ωB97M-V//ωB97X-D3(BJ) gives the gas-phase dissociative electron attachment e⁻ + AlH2(OSiMe3) → AlH2 + OSiMe3⁻ (remark: not checked against measurements) a 0 K thermochemical limit for the reaction of 2.93 eV. r²SCAN-D4//ωB97X-D3(BJ) predicts that the gas-phase ion-pair formation e⁻ + ZnMe(SiMe3) → ZnMe⁻ + SiMe3⁺ + e⁻ (remark: not checked against measurements) has a 0 K thermochemical limit for the reaction of 8.29 eV. ωB97M-V//ωB97X-D3(BJ) predicts that the gas-phase dissociative ionization e⁻ + SnHI → SnI + H⁺ + 2 e⁻ (remark: not checked against measurements) has a 0 K thermochemical limit for the reaction of 15.92 eV. B2GP-PLYP-D3(BJ)//ωB97X-D3(BJ) gives the gas-phase dissociative electron attachment e⁻ + GeH(OH)3 → Ge(OH)3 + H⁻ (remark: not checked against measurements) a 0 K thermochemical limit for the reaction of 2.95 eV.